Calculated properties

Pt2NiCu2Al7 [Cm], neutral Cu vacancy (V_Cu) (next to 5 Al and 3 Ni), 36-atom simulation cell / GGA-PBEsol / mean density of states in a window of roughly ±0.4 eV centred on E_F: 0.430 states/eV per atom
YCu6Ge2 [P4/mmm] / TASK / mean density of states in a window of roughly ±0.4 eV centred on E_F: 0.287 states/eV per atom
Ni2TeSe3 [R-3m], sheet, 1 layer / SevenNet-l3i5 (machine-learned potential) (remark: doubtful: it includes the strain energy of another functional's geometry) / E_f: -0.23 eV/atom
CaCu9Cd2(100) surface [P4/mbm], 12.4 Å thick / PET-OMat-S (machine-learned potential) / surface energy σ: 1.28 J/m2
MgTi5Ni6 [C2/m], neutral Ti vacancy (V_Ti) (site 2 of 3), 24-atom supercell, referenced to the pure elements / r²SCAN / ΔE_f: 1.93 eV
ordered Sr0.75Ca0.25S [P4/mmm] / AM05 (remark: doubtful) / m_e*: 0.40 m_0
SiP2, 2D form / HISS / VBM depth below vacuum: 6.58 eV
ordered W0.2Mo0.8Se2 [Cm], S atom occupying a Se lattice site (S_Se) (site 2 of 10), 1/20 substitution / r2SCAN+D3(BJ) / lattice parameter a: 13.12 angstrom / b: 3.297 angstrom / c-axis length: 14.82 angstrom / average distance from the dopant site to its 3 nearest neighbors: 2.403 angstrom / change in average atomic volume: -0.558 %
BaMgH4(110) surface [Cmcm], 3.9 Å thick / HSE / calculated direct band gap: 3.864 eV
LuNiAl2(001) surface [Cmcm], 10.2 Å thick / BLYP / mean density of states in a window of roughly ±0.2 eV centred on E_F: 0.616 states/eV per atom
Zr4OsRu3Fe4Sn4 [P-43m] / r2SCAN+rVV10 / ΔH_mix relative to ZrRuFeSn (P-43m) and ZrOsFeSn (P-43m): 1.821 meV/atom
A15 V3Ni, Sb atom occupying a Ni lattice site (Sb_Ni), 25% Sb-doped / LDA (VWN) / mean density of states in a window of roughly ±0.4 eV centred on E_F: 1.422 states/eV per atom
Ta3Ru [Pm-3n], Zr atom occupying a Ta lattice site (Zr_Ta), 1/24 substitution / GGA-PBEsol / substitution energy: 0.34 eV
TiSi2-type RuAl2, Ti atom occupying a Ru lattice site (Ti_Ru), 1/8 substitution / DFT-LDA (remark: doubtful: it includes the strain energy of another functional's geometry) / substitution energy: 2.67 eV
W2S3Se [P2/m] / MACE-MPA-0+D3(BJ) (machine-learned potential) / average volume per atom: 18.4 A^3/atom
CdI2-type HfTe2 / HSE / mean density of states in a window of roughly ±0.4 eV centred on E_F: 0.137 states/eV per atom